optB86b-vdW run on Mg2HfPt3 (P4/mmm) (remark: doubtful: it includes the strain energy of another functional's geometry) finished: heat of formation = -0.93 eV atom⁻¹
GGA-PBEsol run on TiV2MoSe6 (R3) (remark: doubtful) finished: heat of formation = -0.72 eV atom⁻¹
GGA-PBEsol run on Mo3Al5 (Fmm2) (remark: doubtful: it relaxed to a cell whose proportions differ from the given one's by over 8%) finished: heat of formation = -0.14 eV atom⁻¹
vdW-DF3-opt1 run on Zn2Hg2SSeTe2 (Fmm2) finished: heat of formation = -0.31 eV atom⁻¹
r²SCAN+D4 run on B7NSb6 (R3) (remark: doubtful: it includes the strain energy of another functional's geometry) finished: heat of formation = 0.37 eV atom⁻¹
AM05 run on Ga3Al2As4Sb (R3m) (remark: doubtful: it includes the strain energy of another functional's geometry) finished: heat of formation = -0.30 eV atom⁻¹
PET-OMat-S (machine-learned potential) run on LaTi2Ni (P4/mmm) finished: heat of formation = 0.04 eV atom⁻¹
r²SCAN+D3(BJ)-ATM run on Sr3CaO4 (Cmmm) finished: heat of formation = -3.07 eV atom⁻¹
HSE run on Ga3AlNAs3 (Cm) finished: heat of formation = -0.37 eV atom⁻¹
GGA-PBEsol run on LaTi2Ge4 (I4/mmm) finished: heat of formation = -0.56 eV atom⁻¹
WC run on Sr2Au2HfSe5 (C2/m) (remark: doubtful: it includes the strain energy of another functional's geometry) finished: heat of formation = -1.12 eV atom⁻¹
AM05 run on Nb2MoRu (Fm-3m) finished: heat of formation = -0.23 eV atom⁻¹